formula & symmetry & theory & compression modulus [GPa] \\
\hline
Ge$_{64}$Pd & R-3m & r2SCAN meta-GGA & 70 \\
stannite Cu$_2$GeSe$_4$Zn & - & r2SCAN meta-GGA & 68 \\